| crystal | symmetry | method | E_mix (ref. TaRuSb and NbRuSb, both F-43m) [meV/atom] |
|---|---|---|---|
| TaNbRu2Sb2 | P-4m2 | DFT-LDA | -1.056 |